| Compound | Space group | Method | Remark | Theoretical E_gap [eV] | experiment |
|---|---|---|---|---|---|
| ordered K0.5Na0.5SbSe2 | P2/c | hybrid DFT (HSE06) | - | 1.40 | - |
| AlGeO3 | P63/mcm | G0W0 with spin-orbit coupling | - | 6.33 | - |
| Bi3Li6O24Pr3Te4 | I4132 | hybrid DFT (HSE06) | 4f levels left out | 4.75 | - |
| ordered LiTa0.125Nb0.875O3 | R3 | hybrid DFT (HSE06) | - | 5.04 | - |
| beta-arsenic tritelluride | R-3m | HSE06+D3 | without spin-orbit coupling | 0.28 | As2Te3 (monoclinic, C2/m): band gap = 1.0 eV (0 K) |
| IrLiSnTi | F-43m | DD-r2SCANH with spin-orbit coupling | - | 1.47 | - |
| BNO4Si2 | P63/m | hybrid DFT (HSE06) | - | 6.60 | - |
| LiNbO3-type ZnSnO3 | R3c | evGW0 | - | 3.92 | band gap = 3.4 eV |